Formula  Symmetry  Case  Method  Remark  Result
Tm3Al5O12 (thulium aluminum garnet)  Pm, no. 6  -  HSE06  4f levels left out  calculated bandgap energy 6.8 eV
CsHf20HTe8  Pm  -  r²SCAN+rVV10  -  ⟨γ⟩_Wulff 0.41 J/m2; surface area fraction of the dominant form on the equilibrium crystal shape 78 %; equilibrium crystal shape (ECS) flatness 6.71; Wulff shape elongation 1.05; Wulff shape sphericity Ψ 0.54; E_f of a 5 nm nanoparticle -0.341 eV per atom
IrInSn  F-43m, no. 216  -  r2SCAN  -  modulus of rigidity 37 GPa; Young's modulus 101 GPa
α-FeP4  P21/c  interstitial He  r2SCAN  -  net spin moment change of the simulation cell after inserting one helium atom 0.00 μ_B
LiPt2Be  Fm-3m, no. 225  -  PBEsol  -  bulk modulus 186 GPa
InGa3Ge2S2  P2221, no. 17  -  r2SCAN  -  ΔH_f -0.4 eV per atom
Sr3Al2N4  Pnna, no. 52  -  HSE06  -  calculated minimum vertical gap between the valence and conduction bands 3.09 eV
MgCd2ZnGe4N8  P1  (010) surface, against: water  r²SCAN+rVV10  about 0.5 eV more on a face of like energy  IE (semilocal DFT) 5.89 eV; electron affinity (semilocal DFT) 3.71 eV
ScBC  P63/mmc  (11-24) surface  r2SCAN  -  workfunction 3.1 eV
GdHf16V(CN2)9N18  P3, no. 143  temperature: 1600  PET-OMat, by classical dynamics  -  average coefficient of linear thermal expansion between 300 K and 1600 K from MD simulations using a universal machine-learning potential 9.8 ×10⁻⁶ K⁻¹
Co2CrN3  Imm2, no. 44  -  r2SCAN  -  ΔH_f -0.2 eV per atom
IrB6O12  R-3, no. 148  -  r²SCAN+rVV10  -  crystallographic density D_x 3.38 g/cm³; decomposition energy ΔE_d (compound minus competing phases) 140 meV/atom; cohesion energy 6.25 eV per atom
Mn5FeCo6  Cmmm, no. 65  -  r2SCAN  -  calculated bandgap energy 0.0 eV
ScZr2N4 (001)  I-42d, no. 122  -  r2SCAN  -  surface formation energy 0.8 J/m2
Cu2SiSe3 (010)  P1, no. 1  -  r2SCAN  -  surface formation energy 0.3 J/m2
Ti2Ir2Au2Al  I4/mmm, no. 139  -  r2SCAN  -  ΔH_f -0.7 eV per atom